First-principles data

When tetragonal CaCu4Al2 (I4/mmm, tetragonal) is calculated with r2SCAN, the formation energy is -0.2 eV/atom. We ran r2SCAN on K2(H3PO4)(SeO4) (Pc) and found that its electrons per atom (filled shells, Se 4p) is 1.4, its band centre from the valence band top (filled shells, Se 4p) is -4.80 eV, its electrons per atom (filled shells, O 2p) is 5.0 and its band centre from the valence band top (filled shells, O 2p) is -2.34 eV.